Calculated properties

According to MACE-MPA-0 (machine-learned potential), monoclinic AgCu5O2 (space group Cm) has an energy of formation of -0.21 eV/atom.

At the HSE06 level, rhombohedral SnGeSSe (space group R3m) (pressurized to 1.5 GPa) shows a calculated band gap of 0.40 eV.